{"formula": "aqueous-phase reaction of OH⁻ with Si(OH)₃-SiH₃ (Si cluster model) that breaks the Si-Si bond", "case": "2 added explicit waters, c(etchant) = 1 mol/L, along the associative path", "xc": "r²SCAN-D4/SMD//B3LYP-D4", "remark": "this method missed its lab check", "relative Gibbs energy of the pre-reactive complex (25 °C, separated reactants as zero) [kJ mol⁻¹]": -30.5, "Gibbs free energy difference ΔG at 25 °C of transition state 1 (Si-O formation accompanied by H transfer) with respect to the sum of the isolated reactants [kJ mol⁻¹]": 18.1, "ΔG for forming the first intermediate, an adduct, from the separate reactants at 25 °C [kJ mol⁻¹]": 3.7, "ΔG(TS2, Si–Si cleavage) vs. separated reactants at 25 °C [kJ mol⁻¹]": 6.8, "G(INT2) − G(separated reactants) at 25 °C (bond broken, new group on the center) [kJ mol⁻¹]": -33.3, "Gibbs free energy of TS3 (H transfer) relative to the separated reactants at 25 °C [kJ mol⁻¹]": -37.5}
{"formula": "aqueous oxidation of the Si-Si bond of SiH(OH)-SiH2 in the ring SiH(OH)(SiH2)4 (a cluster model of amorphous silicon) by peracetic acid", "case": "multistep oxidation in 1 M etchant with 3 extra explicit solvent waters", "xc": "ωB97M-V/C-PCM//B3LYP-D4", "remark": "this method missed its lab check", "relative Gibbs energy of the pre-reactive complex (25 °C, separated reactants as zero) [kJ mol⁻¹]": 16.6, "G(TS1) − G(separated reactants) for Si–O formation at 25 °C [kJ mol⁻¹]": 78.3, "free energy ΔG of the reaction intermediate referenced to infinitely separated reactants (adduct, 25 °C) [kJ mol⁻¹]": 67.2, "free energy of the second transition state (formation of the Si-O bond with cleavage of the Si-Si and O-O bonds) with respect to the isolated reactants at 25 °C [kJ mol⁻¹]": 83.0, "Gibbs energy ΔG of the post-reactive complex relative to the reactants at infinite separation (25 °C) [kJ mol⁻¹]": -504.3}
{"formula": "wet-etch step in which aqueous NH₂OH, reacting through its O, breaks the Si-O bond of Si(OSiH₃)F₂-OSiH₃ (cluster model for SiO₂)", "case": "3 added explicit waters, c(etchant) = 1 mol/L, along the associative path", "xc": "r²SCAN-D4/SMD//B3LYP-D4", "remark": "this method missed its lab check", "relative Gibbs energy of the pre-reactive complex (25 °C, separated reactants as zero) [kJ mol⁻¹]": 23.4, "G(TS1) − G(separated reactants) for Si–O formation at 25 °C [kJ mol⁻¹]": 32.6, "ΔG for forming the first intermediate, an adduct, from the separate reactants at 25 °C [kJ mol⁻¹]": -2.3, "ΔG_TS2 relative to the free reactants (Si-O bond forming, T = 25 °C) [kJ mol⁻¹]": 22.4, "G(INT2, adduct) − G(separated reactants) at 25 °C [kJ mol⁻¹]": 13.4, "ΔG(TS3, 3 H transfers) vs. separated reactants at 25 °C [kJ mol⁻¹]": 33.4}
{"formula": "the aqueous cleavage of the Si-N bond of Si(NH2)2F-NHSiH3 (a cluster model of silicon nitride) by HF with H3PO4", "case": "3 further explicit waters, etchant at 1 mol/L, its parts already together, associative path", "xc": "PBE0-D3(BJ)/SMD//B3LYP-D4", "remark": "this method missed its lab check", "relative Gibbs energy of the pre-reactive complex (25 °C, separated reactants as zero) [kJ mol⁻¹]": -8.2, "G(TS1) − G(separated reactants) for Si–F formation at 25 °C [kJ mol⁻¹]": 8.4, "ΔG for forming the first intermediate, an adduct, from the separate reactants at 25 °C [kJ mol⁻¹]": -60.5, "G(INT2, adduct) − G(separated reactants) at 25 °C [kJ mol⁻¹]": -73.6, "Gibbs free energy of TS3 (Si-O bond formation) relative to the separated reactants at 25 °C [kJ mol⁻¹]": -40.7, "free energy of adduct intermediate IM3 with respect to the isolated reactants at 25 °C [kJ mol⁻¹]": -80.6}
{"formula": "Si(OSiH₃)₃-SiH₃ + OH⁻ reaction in water (Si-Si cleavage, cluster model of Si under native SiO_x)", "case": "3 added explicit waters, c(etchant) = 1 mol/L, along the associative path", "xc": "PBE0-D3(BJ)/SMD//B3LYP-D4", "remark": "this method missed its lab check", "relative Gibbs energy of the pre-reactive complex (25 °C, separated reactants as zero) [kJ mol⁻¹]": 45.0, "Gibbs free energy difference ΔG at 25 °C of transition state 1 (Si-O formation accompanied by H transfer) with respect to the sum of the isolated reactants [kJ mol⁻¹]": 47.1, "ΔG for forming the first intermediate, an adduct, from the separate reactants at 25 °C [kJ mol⁻¹]": 10.9, "ΔG(TS2, Si–Si cleavage) vs. separated reactants at 25 °C [kJ mol⁻¹]": 37.0, "G(INT2) − G(separated reactants) at 25 °C (bond broken, new group on the center) [kJ mol⁻¹]": -6.6, "Gibbs energy ΔG of the post-reactive complex relative to the reactants at infinite separation (25 °C) [kJ mol⁻¹]": -109.7}
{"formula": "Si–N bond cleavage in Si(OH)₃-N(CH₃)₂ (a cluster model of SiCN) by OH⁻ in aqueous solution", "case": "3 added explicit waters, c(etchant) = 1 mol/L, along the associative path", "xc": "r²SCAN-D4/SMD//B3LYP-D4", "remark": "this method missed its lab check", "relative Gibbs energy of the pre-reactive complex (25 °C, separated reactants as zero) [kJ mol⁻¹]": -16.6, "ΔG_TS1 vs. isolated reactants (Si–O bond making plus 2 H transfers, T = 25 °C) [kJ mol⁻¹]": 30.0, "free energy ΔG of the reaction intermediate referenced to infinitely separated reactants (adduct, 25 °C) [kJ mol⁻¹]": -23.1, "G(TS2) − G(separated reactants) for the Si–N bond-breaking step at 25 °C [kJ mol⁻¹]": -20.4, "Gibbs energy ΔG of the post-reactive complex relative to the reactants at infinite separation (25 °C) [kJ mol⁻¹]": -68.1}
{"formula": "the aqueous cleavage of the Ge-Ge bond of GeH3-GeH3 (a cluster model of germanium) by F⁻", "case": "3 further explicit waters, etchant at 1 mol/L, direct path with no adduct", "xc": "PBE0-D3(BJ)/SMD//B3LYP-D4", "remark": "this method missed its lab check", "relative Gibbs energy of the pre-reactive complex (25 °C, separated reactants as zero) [kJ mol⁻¹]": 30.9, "Gibbs energy of the first intermediate relative to the separated reactants (with the bond broken and a new group on the center, 25 °C) [kJ/mol]": 136.7, "G(INT2) − G(separated reactants) at 25 °C (bond broken, new group on the center) [kJ mol⁻¹]": 138.3, "Gibbs free energy of TS3 (H transfer) relative to the separated reactants at 25 °C [kJ mol⁻¹]": 152.5, "Gibbs energy ΔG of the post-reactive complex relative to the reactants at infinite separation (25 °C) [kJ mol⁻¹]": 71.3}
{"formula": "Si–O bond cleavage in Si(OH)F₂-OSiH₃ (a cluster model of SiO₂) by H₂F₃⁻ in aqueous solution", "case": "3 added explicit waters, c(etchant) = 1 mol/L, along the associative path", "xc": "ωB97M-V/SMD//B3LYP-D4", "remark": "this method missed its lab check", "relative Gibbs energy of the pre-reactive complex (25 °C, separated reactants as zero) [kJ mol⁻¹]": 24.0, "ΔG_TS1 vs. isolated reactants (Si–F bond making plus 2 H transfers, T = 25 °C) [kJ mol⁻¹]": 24.9, "ΔG for forming the first intermediate, an adduct, from the separate reactants at 25 °C [kJ mol⁻¹]": -0.2, "Gibbs free energy of the second transition state (H transfer) relative to the separated reactants at 25 °C [kJ mol⁻¹]": 5.7, "G(INT2, adduct) − G(separated reactants) at 25 °C [kJ mol⁻¹]": 3.9, "ΔG(25 °C) for separated reactants → TS3 (H transfer accompanying Si–F formation) [kJ mol⁻¹]": 16.3}
{"formula": "H₃PO₄-promoted Si–O bond cleavage by water in the gallium silicate cluster Si(OH)₃-OGa(OH)₂(H₂O) in aqueous solution", "case": "3 added explicit waters, c(etchant) = 1 mol/L, along the associative path", "xc": "LC-ωPBE-D3(BJ)/SMD//B3LYP-D4", "remark": "this method missed its lab check; includes the metal's uptake of water; the metal may hold too few waters; forms with a further bridge, which can be much lower, were left out", "relative Gibbs energy of the pre-reactive complex (25 °C, separated reactants as zero) [kJ mol⁻¹]": -23.9, "ΔG for forming the first intermediate, an adduct, from the separate reactants at 25 °C [kJ mol⁻¹]": 41.3, "G(TS2, 2 H transfers) − G(separated reactants) at 25 °C [kJ mol⁻¹]": 45.9, "G(INT2, adduct) − G(separated reactants) at 25 °C [kJ mol⁻¹]": 46.4, "ΔG(TS3, 2 H transfers) vs. separated reactants at 25 °C [kJ mol⁻¹]": 50.5, "free energy of adduct intermediate IM3 with respect to the isolated reactants at 25 °C [kJ mol⁻¹]": 44.7}
{"formula": "attack of aqueous F⁻, accompanied by NH₄⁺, that breaks the Si–Si bond of the Si cluster model Si(SiH₃)F₂-SiH₃", "case": "3 additional explicit water molecules, 1 M preassociated etchant, associative pathway", "xc": "ωB97M-V/C-PCM//B3LYP-D4", "remark": "this method missed its lab check", "relative Gibbs energy of the pre-reactive complex (25 °C, separated reactants as zero) [kJ mol⁻¹]": 24.0, "ΔG for forming the first intermediate, an adduct, from the separate reactants at 25 °C [kJ mol⁻¹]": -11.4, "Gibbs energy of the second transition state relative to the separated reactants (Si-O forms and Si-Si breaks, 25 °C) [kJ/mol]": 48.7, "G(INT2) − G(separated reactants) at 25 °C (bond broken, new group on the center) [kJ mol⁻¹]": 44.1, "Gibbs energy ΔG of the post-reactive complex relative to the reactants at infinite separation (25 °C) [kJ mol⁻¹]": -133.4}
{"formula": "H₃O⁺-assisted cleavage of the Si-Si bond in the silicon model cluster Si(OH)₃-SiH₃ by HF in water", "case": "3 additional explicit water molecules, 1 M preassociated etchant, associative pathway", "xc": "r²SCAN-D4/SMD//B3LYP-D4", "remark": "this method missed its lab check", "relative Gibbs energy of the pre-reactive complex (25 °C, separated reactants as zero) [kJ mol⁻¹]": 20.4, "Gibbs free energy difference ΔG at 25 °C of transition state 1 (Si-F formation accompanied by H transfer) with respect to the sum of the isolated reactants [kJ mol⁻¹]": 56.1, "free energy ΔG of the reaction intermediate referenced to infinitely separated reactants (adduct, 25 °C) [kJ mol⁻¹]": 49.9, "G_rel of TS2 (Si–Si scission + 2 H transfers, 25 °C, zero at isolated reactants) [kJ mol⁻¹]": 98.8, "Gibbs energy ΔG of the post-reactive complex relative to the reactants at infinite separation (25 °C) [kJ mol⁻¹]": -103.2}
{"formula": "the aqueous cleavage of the Si-Si bond of SiH2(OH)-SiH2CH3 (a cluster model of carbon-doped silicon) by HF2⁻", "case": "3 further explicit waters, etchant at 1 mol/L, associative path", "xc": "r²SCAN-D4/SMD//B3LYP-D4", "remark": "this method missed its lab check", "relative Gibbs energy of the pre-reactive complex (25 °C, separated reactants as zero) [kJ mol⁻¹]": 14.7, "G(TS1) − G(separated reactants) for Si–F formation at 25 °C [kJ mol⁻¹]": 53.6, "free energy ΔG of the reaction intermediate referenced to infinitely separated reactants (adduct, 25 °C) [kJ mol⁻¹]": 34.7, "G_rel of TS2 (Si–Si scission + 2 H transfers, 25 °C, zero at isolated reactants) [kJ mol⁻¹]": 84.1, "Gibbs energy ΔG of the post-reactive complex relative to the reactants at infinite separation (25 °C) [kJ mol⁻¹]": -104.2}
{"formula": "cleavage of the Si–O bond in Si(OH)₃-OH by aqueous HF₂⁻", "case": "no further explicit waters, etchant at 1 mol/L, associative path", "xc": "DLPNO-CCSD(T)/CBS//B3LYP-D4 plus ωB97M-V/SMD solvation", "remark": "this method missed its lab check; with so few waters the separated reactants lie too high, so the etchant seems too reactive", "relative Gibbs energy of the pre-reactive complex (25 °C, separated reactants as zero) [kJ mol⁻¹]": -7.4, "G(TS1) − G(separated reactants) for Si–F formation at 25 °C [kJ mol⁻¹]": 28.2, "free energy ΔG of the reaction intermediate referenced to infinitely separated reactants (adduct, 25 °C) [kJ mol⁻¹]": 6.9, "G_rel of transition state 2 (H transfer and Si–O bond rupture, 25 °C, zero at the isolated reactants) [kJ mol⁻¹]": 19.0, "Gibbs energy ΔG of the post-reactive complex relative to the reactants at infinite separation (25 °C) [kJ mol⁻¹]": -36.6}
{"formula": "breaking of the Si-N bond of the SiN_x model cluster Si(NHSiH₃)(NH₂)₂-NHSiH₃ by the HF/H₃O⁺ pair in water", "case": "3 additional explicit water molecules, 1 M preassociated etchant, associative pathway", "xc": "r²SCAN-D4/SMD//B3LYP-D4", "remark": "this method missed its lab check", "relative Gibbs energy of the pre-reactive complex (25 °C, separated reactants as zero) [kJ mol⁻¹]": -30.6, "G(TS1) − G(separated reactants) for Si–F formation at 25 °C [kJ mol⁻¹]": -15.2, "ΔG for forming the first intermediate, an adduct, from the separate reactants at 25 °C [kJ mol⁻¹]": -104.4, "ΔG_TS2 relative to the free reactants (Si-O bond forming, T = 25 °C) [kJ mol⁻¹]": -54.9, "G(INT2, adduct) − G(separated reactants) at 25 °C [kJ mol⁻¹]": -85.5, "free energy of adduct intermediate IM3 with respect to the isolated reactants at 25 °C [kJ mol⁻¹]": -66.3}
{"formula": "aqueous cleavage of the Si-Si bond of Si(OH)3-SiH2BH3⁻ (a cluster model of boron-doped silicon) by HF", "case": "3 added explicit waters, c(etchant) = 1 mol/L, along the associative path", "xc": "ωB97M-V/SMD//B3LYP-D4", "remark": "this method missed its lab check", "relative Gibbs energy of the pre-reactive complex (25 °C, separated reactants as zero) [kJ mol⁻¹]": 18.1, "G(TS1) − G(separated reactants) for Si–F formation at 25 °C [kJ mol⁻¹]": 90.5, "free energy ΔG of the reaction intermediate referenced to infinitely separated reactants (adduct, 25 °C) [kJ mol⁻¹]": 65.3, "G_rel of TS2 (Si–Si scission + 2 H transfers, 25 °C, zero at isolated reactants) [kJ mol⁻¹]": 171.9, "Gibbs energy ΔG of the post-reactive complex relative to the reactants at infinite separation (25 °C) [kJ mol⁻¹]": -123.4}
{"formula": "the aqueous cleavage of the Si-Ge bond of Si(GeH3)2(OH)-GeH3 (a cluster model of SiGe) by HF", "case": "3 further explicit waters, etchant at 1 mol/L, associative path", "xc": "ωB97M-V/SMD//B3LYP-D4", "remark": "this method missed its lab check", "relative Gibbs energy of the pre-reactive complex (25 °C, separated reactants as zero) [kJ mol⁻¹]": 21.4, "ΔG for forming the first intermediate, an adduct, from the separate reactants at 25 °C [kJ mol⁻¹]": 58.3, "G(TS2) − G(separated reactants) for the Si–Ge bond-breaking step at 25 °C [kJ mol⁻¹]": 71.9, "G(INT2) − G(separated reactants) at 25 °C (bond broken, new group on the center) [kJ mol⁻¹]": 64.3, "Gibbs energy ΔG of the post-reactive complex relative to the reactants at infinite separation (25 °C) [kJ mol⁻¹]": -73.4}
{"formula": "scission of the Si-N bond of Si(NH₂)₂F-NHSiH₃ (a Si3N4 model cluster) by HF₂⁻ in aqueous solution", "case": "2 added explicit waters, c(etchant) = 1 mol/L, along the associative path", "xc": "ωB97M-V/C-PCM//B3LYP-D4", "remark": "this method missed its lab check", "relative Gibbs energy of the pre-reactive complex (25 °C, separated reactants as zero) [kJ mol⁻¹]": 28.0, "G(TS1) − G(separated reactants) for Si–F formation at 25 °C [kJ mol⁻¹]": 49.5, "ΔG for forming the first intermediate, an adduct, from the separate reactants at 25 °C [kJ mol⁻¹]": 12.6, "G(TS2, 2 H transfers) − G(separated reactants) at 25 °C [kJ mol⁻¹]": 12.3, "G(INT2, adduct) − G(separated reactants) at 25 °C [kJ mol⁻¹]": -23.9, "Gibbs free energy of TS3 (Si-F bond formation) relative to the separated reactants at 25 °C [kJ mol⁻¹]": 36.7}
{"formula": "the aqueous cleavage of the Si-Si bond of Si(OH)2F-SiH3 (a cluster model of silicon) by OH⁻", "case": "3 further explicit waters, etchant at 1 mol/L, associative path", "xc": "ωB97M-V/SMD//B3LYP-D4", "remark": "this method missed its lab check", "relative Gibbs energy of the pre-reactive complex (25 °C, separated reactants as zero) [kJ mol⁻¹]": -22.9, "G(TS1) − G(separated reactants) for Si–O formation at 25 °C [kJ mol⁻¹]": 24.0, "ΔG for forming the first intermediate, an adduct, from the separate reactants at 25 °C [kJ mol⁻¹]": -27.4, "ΔG(TS2, Si–Si cleavage) vs. separated reactants at 25 °C [kJ mol⁻¹]": -1.1, "G(INT2) − G(separated reactants) at 25 °C (bond broken, new group on the center) [kJ mol⁻¹]": -28.4, "Gibbs free energy of TS3 (H transfer) relative to the separated reactants at 25 °C [kJ mol⁻¹]": -26.3}
{"formula": "the aqueous oxidation of the Si-Si bond of Si(SiH3)(CH3)(OH)-SiH3 (a cluster model of silicon with carbon) by peracetic acid", "case": "3 further explicit waters, etchant at 1 mol/L, multistep oxidation", "xc": "PBE0-D3(BJ)/SMD//B3LYP-D4", "remark": "this method missed its lab check", "relative Gibbs energy of the pre-reactive complex (25 °C, separated reactants as zero) [kJ mol⁻¹]": 18.2, "G(TS1) − G(separated reactants) for Si–O formation at 25 °C [kJ mol⁻¹]": 100.7, "free energy ΔG of the reaction intermediate referenced to infinitely separated reactants (adduct, 25 °C) [kJ mol⁻¹]": 55.6, "second transition-state free energy at 25 °C for silicon–oxygen bond formation with hydrogen transfer and cleavage of the Si–Si and O–O bonds, referenced to infinitely separated reactants [kJ mol⁻¹]": 77.1, "Gibbs energy ΔG of the post-reactive complex relative to the reactants at infinite separation (25 °C) [kJ mol⁻¹]": -498.1}
{"formula": "aqueous cleavage of the Si-O bond of Si(OSi(OH)3)F2-OSi(OH)3 (a cluster model of SiO2) by F⁻", "case": "3 added explicit waters, c(etchant) = 1 mol/L, along the associative path", "xc": "ωB97M-V/C-PCM//B3LYP-D4", "remark": "this method missed its lab check", "relative Gibbs energy of the pre-reactive complex (25 °C, separated reactants as zero) [kJ mol⁻¹]": -16.9, "G(TS1) − G(separated reactants) for Si–F formation at 25 °C [kJ mol⁻¹]": -1.8, "ΔG for forming the first intermediate, an adduct, from the separate reactants at 25 °C [kJ mol⁻¹]": -21.7, "ΔG_TS2 relative to the free reactants (Si-O bond forming, T = 25 °C) [kJ mol⁻¹]": 1.3, "G(INT2, adduct) − G(separated reactants) at 25 °C [kJ mol⁻¹]": -5.0, "ΔG(TS3, 2 H transfers) vs. separated reactants at 25 °C [kJ mol⁻¹]": 34.8}
{"formula": "aqueous reaction in which the HO₂⁻ anion oxidizes the germanium–silicon bond of the SiGe model cluster GeH₂(SiH₃)-SiH₃", "case": "multistep oxidation in 1 M etchant with 2 extra explicit solvent waters", "xc": "r²SCAN-D4/SMD//B3LYP-D4", "remark": "this method missed its lab check", "relative Gibbs energy of the pre-reactive complex (25 °C, separated reactants as zero) [kJ mol⁻¹]": 29.6, "G_rel (intermediate, scissile bond intact, 25 °C, zero at separated reactants) [kJ mol⁻¹]": 12.6, "Gibbs energy of the second transition state relative to the separated reactants (Ge-O forms, Ge-Si breaks and O-O breaks, 25 °C) [kJ/mol]": 18.4, "Gibbs energy ΔG of the post-reactive complex relative to the reactants at infinite separation (25 °C) [kJ mol⁻¹]": -406.2}
{"formula": "aqueous cleavage of the Si-O bond of Si(OH)3-OH by HO2⁻ (keeping its O-O bond)", "case": "3 added explicit waters, c(etchant) = 1 mol/L, along the associative path", "xc": "r²SCAN-D4/SMD//B3LYP-D4", "remark": "this method missed its lab check", "relative Gibbs energy of the pre-reactive complex (25 °C, separated reactants as zero) [kJ mol⁻¹]": -16.2, "G(TS1) − G(separated reactants) for Si–O formation at 25 °C [kJ mol⁻¹]": 24.3, "free energy ΔG of the reaction intermediate referenced to infinitely separated reactants (adduct, 25 °C) [kJ mol⁻¹]": 7.8, "G_rel of transition state 2 (H transfer and Si–O bond rupture, 25 °C, zero at the isolated reactants) [kJ mol⁻¹]": 39.4, "Gibbs energy ΔG of the post-reactive complex relative to the reactants at infinite separation (25 °C) [kJ mol⁻¹]": -4.8}
{"formula": "H₂O₂-mediated cleavage of the Hf–N bond in aqueous solution (O–O bond preserved, oxidised hafnium nitride surface modelled as a Hf(OH)₃-NHHf(OH)₃ cluster)", "case": "microsolvated by 3 extra waters, 1 mol/L etchant, metal binds the entering ligand first", "xc": "r²SCAN-D4/SMD//B3LYP-D4", "remark": "this method missed its lab check; includes the metal's uptake of water; the metal may hold too few waters; forms with a further bridge, which can be much lower, were left out", "relative Gibbs energy of the pre-reactive complex (25 °C, separated reactants as zero) [kJ mol⁻¹]": -159.5, "Gibbs free energy difference ΔG at 25 °C of transition state 1 (Hf-O formation accompanied by H transfer) with respect to the sum of the isolated reactants [kJ mol⁻¹]": -98.6, "ΔG(INT1) at 25 °C relative to separated reactants (scissile bond intact, incoming non-water ligand coordinated to the metal) [kJ mol⁻¹]": -174.8, "ΔG of the second intermediate vs. separated reactants (bond intact, new ligand other than H2O on the metal, 25 °C) [kJ mol⁻¹]": -171.5, "Gibbs energy ΔG of the post-reactive complex relative to the reactants at infinite separation (25 °C) [kJ mol⁻¹]": -243.1}
{"formula": "borosilicate glass (BSG) wet-etch step in which aqueous OH⁻ cleaves the B–O bond of the model cluster [B(OH)₃-OSiH₃]⁻", "case": "reactants plus 3 explicit H2O, etchant conc. 1 M, dissociative mechanism", "xc": "LC-ωPBE-D3(BJ)/SMD//B3LYP-D4", "remark": "this method missed its lab check; continuum solvation is poor at so high a charge", "relative Gibbs energy of the pre-reactive complex (25 °C, separated reactants as zero) [kJ mol⁻¹]": 41.7, "Gibbs energy of the first transition state relative to the separated reactants (B-O breaks, 25 °C) [kJ/mol]": 66.6, "Gibbs free energy of the intermediate (bond cleaved, nothing in its place) relative to the separated reactants at 25 °C [kJ mol⁻¹]": 37.5, "ΔG_TS2 relative to the free reactants (B-O bond forming, T = 25 °C) [kJ mol⁻¹]": 68.3, "Gibbs energy ΔG of the post-reactive complex relative to the reactants at infinite separation (25 °C) [kJ mol⁻¹]": 13.8}
{"formula": "HF-promoted hydrolytic cleavage of the B–F bond in the [B(OH)F₂-F]⁻ anion in water", "case": "reactants plus 3 explicit H2O, etchant conc. 1 M, dissociative mechanism", "xc": "PBE0-D3(BJ)/SMD//B3LYP-D4", "remark": "this method missed its lab check", "relative Gibbs energy of the pre-reactive complex (25 °C, separated reactants as zero) [kJ mol⁻¹]": 16.9, "Gibbs energy of the first transition state relative to the separated reactants (B-F breaks and H transfer, 25 °C) [kJ/mol]": 78.5, "Gibbs free energy of the intermediate (bond cleaved, nothing in its place) relative to the separated reactants at 25 °C [kJ mol⁻¹]": 74.0, "Gibbs energy ΔG of the post-reactive complex relative to the reactants at infinite separation (25 °C) [kJ mol⁻¹]": 29.9}
{"formula": "the aqueous cleavage of the Ti-O bond of Ti(OH)3-OTi(OH)3 (a cluster model of TiO2) by H2PO4⁻", "case": "3 further explicit waters, etchant at 1 mol/L, a path on which the metal first binds the new group", "xc": "ωB97M-V/C-PCM//B3LYP-D4", "remark": "this method missed its lab check; includes the metal's uptake of water; the metal may hold too few waters; forms with a further bridge, which can be much lower, were left out", "relative Gibbs energy of the pre-reactive complex (25 °C, separated reactants as zero) [kJ mol⁻¹]": -16.4, "G(TS1) − G(separated reactants) for Ti–O formation at 25 °C [kJ mol⁻¹]": -16.6, "ΔG(INT1) at 25 °C relative to separated reactants (scissile bond intact, incoming non-water ligand coordinated to the metal) [kJ mol⁻¹]": -30.4, "ΔG_TS2 relative to the free reactants (Ti-O bond forming, T = 25 °C) [kJ mol⁻¹]": -24.7, "ΔG of the second intermediate vs. separated reactants (bond intact, new ligand other than H2O on the metal, 25 °C) [kJ mol⁻¹]": -57.3, "ΔG(TS3, 2 H transfers) vs. separated reactants at 25 °C [kJ mol⁻¹]": 16.6}
{"formula": "aqueous cleavage of the Si-Si bond of Si(OH)-Si across the dimer of a nine-atom cage cut from Si(100) and capped with H (a cluster model of silicon) by HF", "case": "3 added explicit waters, c(etchant) = 1 mol/L, along the associative path", "xc": "LC-ωPBE-D3(BJ)/SMD//B3LYP-D4", "remark": "this method missed its lab check", "relative Gibbs energy of the pre-reactive complex (25 °C, separated reactants as zero) [kJ mol⁻¹]": 18.3, "ΔG for forming the first intermediate, an adduct, from the separate reactants at 25 °C [kJ mol⁻¹]": 60.3, "ΔG(TS2, Si–Si cleavage) vs. separated reactants at 25 °C [kJ mol⁻¹]": 77.4, "G(INT2) − G(separated reactants) at 25 °C (bond broken, new group on the center) [kJ mol⁻¹]": 66.8, "ΔG(TS3, 2 H transfers) vs. separated reactants at 25 °C [kJ mol⁻¹]": 62.7, "Gibbs energy ΔG of the post-reactive complex relative to the reactants at infinite separation (25 °C) [kJ mol⁻¹]": -73.4}
{"formula": "splitting of the Si–O linkage of Si(NH₂)(OH)₂-OSiH₃ (a molecular model of silicon oxynitride) by a molecule of HF in aqueous media", "case": "3 added explicit waters, c(etchant) = 1 mol/L, along the associative path", "xc": "DLPNO-CCSD(T)/CBS//B3LYP-D4 plus ωB97M-V/SMD solvation", "remark": "this method missed its lab check", "relative Gibbs energy of the pre-reactive complex (25 °C, separated reactants as zero) [kJ mol⁻¹]": 10.6, "G(TS1) − G(separated reactants) for Si–F formation at 25 °C [kJ mol⁻¹]": 16.6, "ΔG for forming the first intermediate, an adduct, from the separate reactants at 25 °C [kJ mol⁻¹]": -45.9, "ΔG_TS2 relative to the free reactants (Si-O bond forming, T = 25 °C) [kJ mol⁻¹]": 3.3, "G(INT2, adduct) − G(separated reactants) at 25 °C [kJ mol⁻¹]": 2.2, "ΔG(TS3, 3 H transfers) vs. separated reactants at 25 °C [kJ mol⁻¹]": 43.6}
{"formula": "bond-breaking attack by aqueous OH⁻, with N(CH₃)₄⁺ present, on the Si–C bond of the low-k SiOCH model cluster Si(OSiH₃)₃–CH₃", "case": "3 additional explicit water molecules, 1 M preassociated etchant, associative pathway", "xc": "PBE0-D3(BJ)/SMD//B3LYP-D4", "remark": "this method missed its lab check", "relative Gibbs energy of the pre-reactive complex (25 °C, separated reactants as zero) [kJ mol⁻¹]": 33.0, "G(TS1) − G(separated reactants) for Si–O formation at 25 °C [kJ mol⁻¹]": 60.2, "free energy ΔG of the reaction intermediate referenced to infinitely separated reactants (adduct, 25 °C) [kJ mol⁻¹]": 23.7, "Gibbs free energy of TS2 (Si–C bond cleavage with H transfer) relative to the separated reactants at 25 °C [kJ mol⁻¹]": 132.9, "Gibbs energy ΔG of the post-reactive complex relative to the reactants at infinite separation (25 °C) [kJ mol⁻¹]": -100.8}
{"formula": "the aqueous cleavage of the Ti-N bond of Ti(OH)3-NHTi(OH)3 (a cluster model of the oxidised surface of a nitride of Ti) by H3PO4", "case": "3 further explicit waters, etchant at 1 mol/L, a path on which the metal first binds the new group", "xc": "ωB97M-V/C-PCM//B3LYP-D4", "remark": "this method missed its lab check; includes the metal's uptake of water; the metal may hold too few waters; forms with a further bridge, which can be much lower, were left out", "relative Gibbs energy of the pre-reactive complex (25 °C, separated reactants as zero) [kJ mol⁻¹]": -22.1, "G(TS1) − G(separated reactants) for Ti–O formation at 25 °C [kJ mol⁻¹]": -15.9, "Gibbs free energy of the intermediate (bond intact, new non-water ligand on the metal) relative to the separated reactants at 25 °C [kJ mol⁻¹]": -80.7, "G(TS2) − G(separated reactants) for the Ti–N bond-breaking step at 25 °C [kJ mol⁻¹]": -36.5, "Gibbs energy ΔG of the post-reactive complex relative to the reactants at infinite separation (25 °C) [kJ mol⁻¹]": -78.3}
{"formula": "neutral Si–O bond hydrolysis in Si(OSiH₃)(OH)F–OSiH₃ (SiO₂ cluster model) in water", "case": "associative route in pure H₂O, 3 explicit waters in addition to the reactants", "xc": "LC-ωPBE-D3(BJ)/SMD//B3LYP-D4", "remark": "this method missed its lab check", "relative Gibbs energy of the pre-reactive complex (25 °C, separated reactants as zero) [kJ mol⁻¹]": 9.2, "G(TS1) − G(separated reactants) for Si–O formation at 25 °C [kJ mol⁻¹]": 41.5, "ΔG for forming the first intermediate, an adduct, from the separate reactants at 25 °C [kJ mol⁻¹]": 31.4, "G(TS2, 3 H transfers) − G(separated reactants) at 25 °C [kJ mol⁻¹]": 55.4, "G(INT2, adduct) − G(separated reactants) at 25 °C [kJ mol⁻¹]": 46.6, "G(TS3, Si-O breaking) − ΣG(isolated reactants) at 25 °C [kJ mol⁻¹]": 56.0}
{"formula": "water-induced Si–H scission in Si(OH)₂F-H under aqueous conditions", "case": "associative route in pure H₂O, 3 explicit waters in addition to the reactants", "xc": "r²SCAN-D4/SMD//B3LYP-D4", "remark": "this method missed its lab check", "relative Gibbs energy of the pre-reactive complex (25 °C, separated reactants as zero) [kJ mol⁻¹]": 2.9, "ΔG_TS1 vs. isolated reactants (Si–O bond making plus 2 H transfers, T = 25 °C) [kJ mol⁻¹]": 50.2, "free energy ΔG of the reaction intermediate referenced to infinitely separated reactants (adduct, 25 °C) [kJ mol⁻¹]": 48.0, "relative Gibbs energy of TS2 (Si-H cleavage and H transfer, 25 °C, separated reactants = 0) [kJ mol⁻¹]": 61.2, "Gibbs energy ΔG of the post-reactive complex relative to the reactants at infinite separation (25 °C) [kJ mol⁻¹]": -78.6}